Simulation summary

We ran TASK on r2SCAN geometries on As-substituted Si₃Ge (P-4m2, 4.17% of the Si sublattice, dopant concentration 1.5×10²¹ cm⁻³) (ordered alloy, periodic array of neutral dopants, site beside 2 Si and 2 Ge, at the undoped r2SCAN lattice, site symmetry mm2, no spin-orbit coupling) (remark: the same calculation in HSE06 missed its lab check; another form is close in energy, and other methods may prefer it; the sampled k-points may miss some valleys) and found that its E_F relative to the VB edge is 1.322 eV, its optical effective mass of the conduction electrons is 0.474 mₑ and its bare plasma frequency ω_p is 2.09 eV.

When gaseous B(O)H⁺ (doublet, cation of: hydridooxoboron) is calculated with ωB97X-D3(BJ), the Hirshfeld partial charge on boron is 0.75 e, the Hirshfeld partial charge on oxygen is 0.13 e, the Hirshfeld partial charge on hydrogen is 0.12 e, the Hirshfeld spin population ρ_spin(B) is 0.13, the Hirshfeld spin population ρ_spin(O) is 0.87 and the Hirshfeld spin population ρ_spin(H) is 0.00.

When Ni(CO)₄ on δ-Ni₂Si(100), Ni-terminated, in the b < a < c axis setting is calculated with r2SCAN+rVV10//rev-vdW-DF2 (remark: the same calculation in rev-vdW-DF2 missed its lab check on binding energies; some starts fell apart, so it may be short-lived), the harmonic Gibbs free energy of adsorption at 10 Pa and 200 °C is -0.92 eV, the harmonic Gibbs free energy of adsorption at 10 Pa and 300 °C is -0.66 eV and the harmonic Gibbs free energy of adsorption at 10 Pa and 400 °C is -0.40 eV.

When a tungsten-for-hafnium substitution neighboring a hydrogen interstitial defect in HfZrO₄ (HZO) in Pc (atomically ordered alloy, global-minimum geometry for each charge state q) is calculated with HSE (remark: the supercell may bias an open shell's anisotropy; not checked against measurements), the strain derivative of the formation energy in charge state 0 under tensile biaxial strain in the (001) plane is 5 meV/% and the strain coefficient of the formation energy for uniaxial stress along [100], tension positive, charge state q = 0 is 16 meV/%.

We ran PBEsol (partly with r2SCAN force constants) + T-matrix and Boltzmann transport on a lanthanum-for-gallium substitution in GaAs (gallium arsenide) (charge-neutral defect, La displaced from the lattice site after relaxation) (remark: the same calculation in r2SCAN missed its lab check; from a small supercell, whose images affect the defect strongly) and found that its defect concentration n_d that lowers κ_L by 10% at 300 K is 3.2e+18 cm^-3 and its defect concentration n_d that lowers κ_L by 50% at 300 K is 6.4e+19 cm^-3.

When a free-standing (112) film of 6 cation layers cut from anatase (I41/amd) TiO2 (with 1 HCl taken up on each face per 29 Å² cell) is calculated with one-shot HSE06 on r2SCAN+rVV10 orbitals and geometries (remark: this method missed its lab check; sensitive to the arrangement of H; the k-mesh can miss a band edge), the ionisation energy from the bulk band edge (mean of both faces) is 9.41 eV.

When an intermediate in the gas-phase ligand metathesis AlH(CH₃)₂ + Al(C₂H₅)₃ → Al(C₂H₅)(CH₃)₂ + AlH(C₂H₅)₂ (singlet state, old and new bonds both present) is calculated with ωB97M-V//ωB97X-D3(BJ) (remark: not checked against measurements), the ΔH_298 with respect to the isolated reactants is -115.7 kJ/mol.

When detachment of the CCHCHCHCH ring from Mo(cyclo[CCHCHCHCH])(CH₂CHCH₂)(CO)₂* on Mo(321), with the ring and Mo(CH₂CHCH₂)(CO)₂ both remaining adsorbed is calculated with harmonic transition-state theory on r2SCAN+rVV10//rev-vdW-DF2 (remark: the same calculation in rev-vdW-DF2 missed its lab check on barriers; the saddle has no imaginary mode on a rigid slab), the log10 k_f(200 °C) in s⁻¹ is 3.2, the log10 k_f(300 °C) in s⁻¹ is 4.9, the log10 k_f(400 °C) in s⁻¹ is 6.1 and the log10(k_rev/s⁻¹) at 300 °C, per site at unit coverages is -2.4.

When Pt2ZrIn in Fm-3m (r2SCAN structure) is calculated with r2SCAN with spin–orbit coupling + Boltzmann transport with a constant mean free path (remark: not checked against measurements; the lattice has imaginary phonons at 295 K in one or more functionals), the transverse ordinary magnetoresistance Δρ/ρ_0 (three-axis mean, B × mean free path = 100 T·nm) is 1.3 %, the transverse ordinary magnetoresistance Δρ/ρ_0 (three-axis mean, B × mean free path = 1000 T·nm) is 45 %, the longitudinal orbital MR (three-axis average, field × mean free path = 100 T nm) is 0.72 % and the longitudinal orbital MR (three-axis average, field × mean free path = 1000 T nm) is 17 %.

We ran PBE0-D3(BJ) on gaseous CHCOH and found that its permanent electric dipole moment is 1.67 D, its orbital energy of the HOMO, ε_HOMO is -7.32 eV, its theoretical energy gap between the HOMO and LUMO is 6.82 eV, its zero-point energy (ZPE) is 84.2 kJ/mol and its standard molar entropy S°_m(298 K) is 247 J/(mol K).

When the reaction Ti-O + H2O → Ti-OH + H-O of one molecule with one Ti-O bond in non-crystalline SrTiO₃ (for cleavage of one typical 1.87 Å bond between the Ti under attack (bound to 4 O) and the departing O (bound to 2 Ti and 2 Sr, at 89°, 91° and 136° to that bond)) is calculated with PBE0-D3(BJ) on r2SCAN+rVV10 geometries (remark: barely checked against measurements; a learned potential made the glass; other bonds change too; probably about 0.2 eV too low, to judge by coupled cluster on molecules; the search is unsure in glasses with a metal; includes the molecule's move from another atom, where it may react more easily; leaves out any barrier to the bond's final parting; a higher saddle may lie on the way), the E_act with respect to the molecule's most favorable state next to the bond is 0.46 eV.

We ran PBEsol (partly with r2SCAN force constants) + T-matrix and Boltzmann transport on Na on C's site in 4H-SiC in P63mc (4H polytype, hexagonal (h) C site, charge +3, Na relaxed off the site, like an interstitial beside a vacancy, no free-carrier scattering, 1e20 defects/cm³, averaged over directions) (remark: the same calculation in r2SCAN missed its lab check on dopants that give free carriers; the defect's scattering is probably a little low; from a small supercell, whose images affect the defect strongly; rough, as a distortion around the defect is nearly unstable) and found that its lattice thermal conductivity at 300 K with defect scattering from force-constant changes only is 129 W/m-K.

When an O atom (of a hydroxyl; neighbours In at 2.16 Å (which has 6 O), In at 2.16 Å (6 O), Zn at 2.39 Å (5 O); H at 0.985 Å; 0.98 Å from the defect) at interstitial H (charge +1; as a hydroxyl; nearest metals Zn at 2.2 Å, In at 2.5 Å, In at 2.6 Å, In at 2.7 Å and In at 2.9 Å) in amorphous 10:1:1 indium-gallium-zinc oxide is calculated with LAK on r2SCAN geometries (remark: such values missed their lab check; a learned potential made the glass), the ¹⁷O C_Q is -5.02 MHz and the EFG asymmetry parameter η is 0.07.

When [Pt(OH)₆]²⁻ + H⁺ + Cl⁻ ⇌ [PtCl(OH)₅]²⁻ + H₂O in water is calculated with PBE0-D3(BJ)/SMD//B3LYP-D4 with 12 explicit outer waters (remark: not checked against measurements, and ωB97M-V/SMD's mean absolute error on binding constants is 1.8 log units), the decimal logarithm of the equilibrium constant K at 25 °C is 5.5.

When gaseous NiCl2(OMe2)⁺ (doublet, cation of: dichloro(dimethyl ether)nickel) is calculated with ωB97M-V//ωB97X-D3(BJ) (remark: a ground state's spin is unsure; spin-contaminated), the relative electronic energy of the quartet state (doublet = 0) is 0.09 eV.

When an adlayer of Al(CH3) on Ir(111) (1.03 nm² cell) is calculated with rev-vdW-DF2, the surface work function at 9.7 adsorbates/nm² is 4.40 eV and the layer-averaged Bader charge of the adsorbates at a surface density of 9.7 nm⁻² is 1.33 e.